## 4H-silicon carbide (P63mc, no. 186), chlorine–magnesium complex (Cl(C)–Mg(Si)), 4H polytype, charge -1, C1 symmetry, local vibrational mode: the only one, mostly of atoms other than the defect's Mg
RPBE at r2SCAN's lattice results
remark: may lie within the host's longitudinal optical band
harmonic wavenumber: 955 cm-1